First-principles data

HSE06 run on AcH(CN2) (P2_1/m) finished: computed smallest direct gap = 4.64 eV, computed band gap including spin-orbit coupling = 4.55 eV, computed direct gap E_g,dir with spin-orbit coupling included = 4.63 eV
r²SCAN+rVV10 run on Eu4AsSe3 (I4/mmm) finished: average net Bader charge per Eu atom = 1.49 e, average net Bader charge per As atom = -1.75 e, average net Bader charge per Se atom = -1.41 e
r²SCAN run on CaAu10Al2 (Fmmm) finished: plasma frequency ω_p = 4.96 eV, √⟨v_F²⟩ = 7.83 ×10⁵ m/s, interconnect figure of merit ρλ = 16.9 ×10⁻¹⁶ Ω m², ħω_p,min = 4.60 eV, maximum Drude plasma frequency = 5.20 eV, ρλ product along the best axis = 15.1 ×10⁻¹⁶ Ω m²
r²SCAN run on Sc3CoRu2Ga3 (P-62m) finished: Ga-site V_zz = 3.31 ×10²¹ V/m², Ga quadrupolar asymmetry parameter η_Q = 0.45, magnitude of the Ga quadrupole coupling constant = 13.7 MHz, position of the highest-frequency peak in the gallium NQR spectrum = 7.07 MHz